Calculated properties

CsHIBr [Pm]
functional: r²SCAN+rVV10
atomic volume: 41 Å³ per atom

Fr1 I3 Li2 [P-4m2, #115]
functional: r²SCAN+rVV10
atomic volume: 38 Å³ per atom